Computed values

[r2SCAN + spin-orbit coupling] LiPbP [R-3m]: valence spin splitting = 0.00 meV, valence spin splitting coefficient α = 0.00 eV Å, conduction spin splitting = 0.00 meV, conduction spin splitting coefficient α = 0.00 eV Å
[r2SCAN + spin-orbit coupling] Li8PtO6 [R-3]: valence spin splitting = 0.00 meV, valence spin splitting coefficient α = 0.00 eV Å, conduction spin splitting = 0.00 meV, conduction spin splitting coefficient α = 0.00 eV Å
[r2SCAN + spin-orbit coupling] Pb4TiO6 [Cc]: valence spin splitting = 16 meV, conduction spin splitting = 170 meV, conduction spin splitting coefficient α = 0.76 eV Å
[r2SCAN + spin-orbit coupling] titanite-type NaTiO(PO4): valence spin splitting = 0.00 meV, valence spin splitting coefficient α = 0.00 eV Å, conduction spin splitting = 0.00 meV, conduction spin splitting coefficient α = 0.00 eV Å
[r2SCAN + spin-orbit coupling] PbO [Pnma]: valence spin splitting = 0.00 meV, valence spin splitting coefficient α = 0.00 eV Å, conduction spin splitting = 0.00 meV, conduction spin splitting coefficient α = 0.00 eV Å
[r2SCAN + spin-orbit coupling] C16H28N2O5S [P1]: valence spin splitting = 1 meV, conduction spin splitting = 0.00 meV
[r2SCAN + spin-orbit coupling] Ba2Bi2O2Te3 [C2/m]: valence spin splitting = 0.00 meV, valence spin splitting coefficient α = 0.00 eV Å, conduction spin splitting = 0.00 meV, conduction spin splitting coefficient α = 0.00 eV Å
[r2SCAN + spin-orbit coupling] LaAgSn2Se4 [P2/m]: valence spin splitting = 0.00 meV, valence spin splitting coefficient α = 0.00 eV Å, conduction spin splitting = 0.00 meV, conduction spin splitting coefficient α = 0.00 eV Å
[r2SCAN + spin-orbit coupling] Y3Cu3Sb4 [I-43d]: valence spin splitting = 0.00 meV, conduction spin splitting = 0.00 meV
[r2SCAN + spin-orbit coupling] h-MgO [P63/mmc]: valence spin splitting = 0.00 meV, valence spin splitting coefficient α = 0.00 eV Å, conduction spin splitting = 0.00 meV, conduction spin splitting coefficient α = 0.00 eV Å
[r2SCAN + spin-orbit coupling] K4HI2Cl [P2/m]: valence spin splitting = 0.00 meV, valence spin splitting coefficient α = 0.00 eV Å, conduction spin splitting = 0.00 meV, conduction spin splitting coefficient α = 0.00 eV Å
[r2SCAN + spin-orbit coupling] CeP2S6 [P4_2/m]: valence spin splitting = 0.00 meV, valence spin splitting coefficient α = 0.00 eV Å, conduction spin splitting = 0.00 meV, conduction spin splitting coefficient α = 0.00 eV Å